Calculations on Va_Pt⁰ (site 2 of 2) in Ca4Pt3 (R-3m) (28-atom cell) with DFT-r2SCAN yield a mean outward NN displacement Δr around the defect of 0.075 Å and a largest host-atom relaxation distance of 0.168 Å. Calculations on a neutral Ga-on-B antisite in LaRu2Ga2B (P4/mmm) (24-atom cell) with DFT-r2SCAN yield a mean outward NN displacement Δr around the defect of 0.146 Å and a largest host-atom relaxation distance of 0.429 Å. With DFT-r2SCAN, we obtain for Ag_Sc⁰ (4-fold site) in Sc6AgTe2 (P-62m) (27-atom cell) a mean outward NN displacement Δr around the defect of 0.022 Å and a largest host-atom relaxation distance of 0.175 Å. Calculations on a neutral Sr vacancy in Sr2Au6Ge3 (P31m) (33-atom cell) with DFT-r2SCAN yield a mean outward NN displacement Δr around the defect of -0.092 Å and a largest host-atom relaxation distance of 0.593 Å. With DFT-r2SCAN, we obtain for Va_Ca⁰ in BaCaZnSe3 (Cmcm) (36-atom cell) a mean outward NN displacement Δr around the defect of 0.032 Å and a largest host-atom relaxation distance of 0.128 Å. With DFT-r2SCAN, we obtain for a neutral Ir-on-Ca antisite in Ca2IrO4 (Cmmm) (28-atom cell) a mean outward NN displacement Δr around the defect of -0.230 Å and a largest host-atom relaxation distance of 0.242 Å. With DFT-r2SCAN, we obtain for Va_Ba⁰ (site 2 of 2) in barium bromide (BaBr2) (P31m) (27-atom cell) a mean outward NN displacement Δr around the defect of 0.148 Å and a largest host-atom relaxation distance of 0.290 Å. Calculations on Va_Cs⁰ in Cs2TaBr6 (Fm-3m) (36-atom cell) with DFT-r2SCAN yield a mean outward NN displacement Δr around the defect of 0.014 Å and a largest host-atom relaxation distance of 0.039 Å. Calculations on Va_Sc⁰ in ScNiAlO4 (Imma) (28-atom cell) with DFT-r2SCAN (remark: not the ground state) yield a mean outward NN displacement Δr around the defect of 0.094 Å and a largest host-atom relaxation distance of 0.213 Å. With DFT-PBEsol, we obtain for a neutral Pd vacancy (next to 8 Mg and 2 Pd) in SrMg9Pd3 (P-1) (26-atom cell) a mean outward NN displacement Δr around the defect of 0.024 Å and a largest host-atom relaxation distance of 0.110 Å. With DFT-r2SCAN, we obtain for Va_Ca⁰ in BaCaGeS4 (P21/m) (56-atom cell) a mean outward NN displacement Δr around the defect of 0.153 Å and a largest host-atom relaxation distance of 0.496 Å. With DFT-r2SCAN, we obtain for Rh_In⁰ in Nb2Rh2InSb (I-42d) (24-atom cell) a mean outward NN displacement Δr around the defect of -0.023 Å and a largest host-atom relaxation distance of 0.074 Å. With DFT-r2SCAN, we obtain for a neutral Al-on-Hf antisite in HfAuAl (P31m) (27-atom cell) a mean outward NN displacement Δr around the defect of -0.017 Å and a largest host-atom relaxation distance of 0.096 Å. With DFT-r2SCAN, we obtain for Va_Sr⁰ in Sr2Rh4CuSb3 (P-4m2) (30-atom cell) a mean outward NN displacement Δr around the defect of -0.024 Å and a largest host-atom relaxation distance of 0.132 Å. Calculations on a neutral In-on-Si antisite in CdIn2SiAs4 (I-42m) (32-atom cell) with DFT-r2SCAN yield a mean outward NN displacement Δr around the defect of 0.222 Å and a largest host-atom relaxation distance of 0.228 Å. Calculations on a neutral Mg vacancy (site 1 of 2) in SrMg4La5 (P4/mmm) (40-atom cell) with DFT-r2SCAN yield a mean outward NN displacement Δr around the defect of -0.145 Å and a largest host-atom relaxation distance of 0.208 Å.